DFT results

[r²SCAN+rVV10] Rb₂CuAlAs₂ (space group Ibam): theoretical density = 4.57 g/cm3, energy above the convex hull of competing phases = 65 meV atom⁻¹, atomization energy per atom = 3.12 eV atom⁻¹
[DFT-r2SCAN] Sc2(CO3)3 (space group R32): theoretical density = 2.66 g/cm3, energy above the convex hull of competing phases = -23 meV atom⁻¹, atomization energy per atom = 6.31 eV atom⁻¹
[DFT-r2SCAN] GaSiHS (space group Pnma): theoretical density = 2.97 g/cm3, energy above the convex hull of competing phases = 34 meV atom⁻¹, atomization energy per atom = 3.56 eV atom⁻¹
[DFT-r2SCAN] monoclinic AgSCN: theoretical density = 3.85 g/cm3, energy above the convex hull of competing phases = 268 meV atom⁻¹, atomization energy per atom = 4.34 eV atom⁻¹ [lab value: density 3.746 g/cm³]
[r²SCAN+rVV10] CsLa3Pd2Te3 (space group P-3m1): theoretical density = 6.27 g/cm3, energy above the convex hull of competing phases = 54 meV atom⁻¹, atomization energy per atom = 4.74 eV atom⁻¹, DOS(E_F) = 0.25 per eV per atom
[DFT-r2SCAN] CuZn₆Be₈InS₁₆ (space group R3m): theoretical density = 3.48 g/cm3, energy above the convex hull of competing phases = 78 meV atom⁻¹, atomization energy per atom = 3.88 eV atom⁻¹
[DFT-r2SCAN] Ca3LaH9 (space group Cm): theoretical density = 2.69 g/cm3, energy above the convex hull of competing phases = 17 meV atom⁻¹, atomization energy per atom = 3.06 eV atom⁻¹
[DFT-r2SCAN] NaTaS₂ (space group P6̄m2): theoretical density = 6.26 g/cm3, energy above the convex hull of competing phases = 14 meV atom⁻¹, atomization energy per atom = 5.09 eV atom⁻¹
[DFT-r2SCAN] Ni₄GaSi₇ (space group I4₁/a): theoretical density = 5.29 g/cm3, energy above the convex hull of competing phases = -11 meV atom⁻¹, atomization energy per atom = 4.89 eV atom⁻¹, DOS(E_F) = 0.22 per eV per atom
[r²SCAN+rVV10] HfPo₂ (space group P3̄m1): theoretical density = 9.97 g/cm3, energy above the convex hull of competing phases = -126 meV atom⁻¹, atomization energy per atom = 4.50 eV atom⁻¹, DOS(E_F) = 0.27 per eV per atom
[r²SCAN+rVV10] ScOF (space group Pmmn): theoretical density = 3.86 g/cm3, atomization energy per atom = 6.72 eV atom⁻¹
[DFT-r2SCAN] Mn2Fe3Zn (space group P4/mmm): theoretical density = 7.33 g/cm3, energy above the convex hull of competing phases = 63 meV atom⁻¹, atomization energy per atom = 3.64 eV atom⁻¹, DOS(E_F) = 0.68 per eV per atom
[DFT-r2SCAN] BaZr12Al2Ge (space group Cmcm): theoretical density = 6.05 g/cm3, energy above the convex hull of competing phases = 79 meV atom⁻¹, atomization energy per atom = 5.31 eV atom⁻¹, DOS(E_F) = 0.89 per eV per atom
[DFT-r2SCAN] LiMgRhSi (space group F4̄3m): theoretical density = 4.96 g/cm3, energy above the convex hull of competing phases = 91 meV atom⁻¹, atomization energy per atom = 3.88 eV atom⁻¹, DOS(E_F) = 0.40 per eV per atom
[r²SCAN+rVV10] Au₇SnRuSb₇F₄₈ (space group P1): theoretical density = 6.04 g/cm3, energy above the convex hull of competing phases = 100 meV atom⁻¹, atomization energy per atom = 3.54 eV atom⁻¹
[r²SCAN+U] Ni5FeO6 (space group C2/m): theoretical density = 6.61 g/cm3, energy above the convex hull of competing phases = 28 meV atom⁻¹
[DFT-r2SCAN] CsLa₂Ni₄As₄O₂ (space group I4/mmm): theoretical density = 6.37 g/cm3, energy above the convex hull of competing phases = 9 meV atom⁻¹, atomization energy per atom = 4.84 eV atom⁻¹, DOS(E_F) = 0.41 per eV per atom
[DFT-r2SCAN] Cr2CuB2 (space group I-4m2): theoretical density = 6.89 g/cm3, energy above the convex hull of competing phases = 73 meV atom⁻¹, atomization energy per atom = 4.92 eV atom⁻¹, DOS(E_F) = 0.29 per eV per atom
[r²SCAN+rVV10] K₃TbBr₆ (space group P2₁/c): theoretical density = 3.62 g/cm3, energy above the convex hull of competing phases = 19 meV atom⁻¹
[DFT-r2SCAN] Ca₃Co₂O₆ (space group R3̄c): theoretical density = 4.54 g/cm3, energy above the convex hull of competing phases = 37 meV atom⁻¹, atomization energy per atom = 5.35 eV atom⁻¹
[r²SCAN+rVV10] Mg7O6(OH)F (space group P-3m1): theoretical density = 3.44 g/cm3, energy above the convex hull of competing phases = 23 meV atom⁻¹, atomization energy per atom = 5.16 eV atom⁻¹
[DFT-r2SCAN] CsCuZrSe₃ (space group Cmcm): theoretical density = 5.36 g/cm3, energy above the convex hull of competing phases = -76 meV atom⁻¹, atomization energy per atom = 4.32 eV atom⁻¹
[DFT-r2SCAN] Ho2InGe2 (space group P4/mbm): theoretical density = 8.79 g/cm3, energy above the convex hull of competing phases = 5 meV atom⁻¹, DOS(E_F) = 0.44 per eV per atom
[DFT-r2SCAN] BaCeO₂(O₂) (space group P4₂/mmc): theoretical density = 6.11 g/cm3, energy above the convex hull of competing phases = 54 meV atom⁻¹, atomization energy per atom = 5.74 eV atom⁻¹